Simulation summary

PBEsol predicts that Pt7Mn4 in P-1 (remark: not the ground state; doubtful: the average over energy may be far from the value at the Fermi level itself, and can even change the other way) has a N(E) within ~0.4 eV of EF of 0.893 states/eV per atom. PBEsol gives Co4 Fe1 Pt1 in Pmm2 a cell volume per atom of 11.4 Å³/atom. PBEsol+SOC predicts that Ge3 Ru4 V1 in I4/mmm has a magnetic moment per atom of 0.10 Bohr magnetons per atom. PBEsol predicts that C1 Cl2 N2 Yb2 in C2/m has a lowest zone-center optical phonon frequency (negative if imaginary) of 77.77 cm⁻¹.